First-principles data

GGA-PBEsol run on Os-enriched APB on (1 1 1) with fault vector 1/2[1 1̄ 1] in CsCl-type OsAl (remark: not checked against measurements) finished: antiphase boundary energy (at the chemical potential of elemental Al) = 1.572 J/m²